DFT results

formula & symmetry & method & result \\
\hline
Sc5CoCu2 & Pbam & r2SCAN & average atomic basin volume of scandium from Bader analysis 12.9 Å^3; average atomic basin volume of cobalt from Bader analysis 29.1 Å^3; average atomic basin volume of copper from Bader analysis 26.9 Å^3 \\
Hf6InSb2 & P-62m & r2SCAN & principal EFG component V_zz at the In site -11.6 ×10²¹ V/m²; EFG asymmetry (In) 0.00; In quadrupolar coupling constant C_Q (absolute value) 217 MHz; highest ν_NQR(In) 36.2 MHz; principal EFG component V_zz at the Sb site 3.97 ×10²¹ V/m²; EFG asymmetry (Sb) 0.00 \\
Cu4Zr3 & I4/mmm & r2SCAN & unscreened free-carrier plasma energy ħω_p 3.92 eV; lowest bare plasma energy over all polarisations 2.67 eV; lowest plasmon frequency 14.43 eV; fraction of incident sunlight absorbed by an opaque specimen 44 %; daylight transmittance of a 10 nm film 18 %; spectral width of the hyperbolic regime 0.00 eV \\
YIr2B2 & Fddd & r2SCAN & 44 component of the elastic stiffness tensor in Voigt notation 44.9 GPa; 55 component of the elastic stiffness tensor in Voigt notation 102 GPa; 66 component of the elastic stiffness tensor in Voigt notation 76.5 GPa \\
AgIn2Ga & P4/mmm & r2SCAN & average atomic basin volume of silver from Bader analysis 20.2 Å^3; average atomic basin volume of indium from Bader analysis 21.9 Å^3; average atomic basin volume of gallium from Bader analysis 20.8 Å^3 \\
Hg4Ra & I4/mmm & r2SCAN & formation energy per atom -0.40 eV per atom \\
RuTlNaF6 & P312 & r2SCAN & formation energy per atom -2.27 eV per atom \\
RhMnSr2O6 & I4/m & r2SCAN+U & free-carrier plasma frequency 2.65 eV; root-mean-square Fermi velocity 2.87 ×10⁵ m/s; ρ_0λ product 21.9 ×10⁻¹⁶ Ω m²; minimum plasma frequency 2.21 eV; maximum plasma frequency 3.36 eV; product of bulk resistivity and mean free path (ρ_0λ) along the optimal axis 16.0 ×10⁻¹⁶ Ω m² \\
NdGdOs2P2O2 & P4mm & r2SCAN & total magnetization excluding the 4f moments of neodymium 0.00 μB per formula unit \\
ZnAgPdHf & F-43m & r2SCAN & electron occupation of the 5d subshell per hafnium atom 3.2; occupied Hf 5d band centre relative to E_F -2.61 eV; electron occupation of the 4d subshell per palladium atom 9.3; occupied Pd 4d band centre relative to E_F -3.58 eV; electron occupation of the 4d subshell per silver atom 9.7; occupied Ag 4d band centre relative to E_F -5.76 eV \\
Nb2LaFrO7 & P4/mmm & r2SCAN & E above hull 10 meV/atom; density ρ 6.25 g/cm^3; formation energy E_f calculated with spin–orbit coupling (SOC) -3.083 eV per atom \\
Pd3Sc7 & P6_3mc & r2SCAN & magnetic moment at the Pd site 0.03 μB \\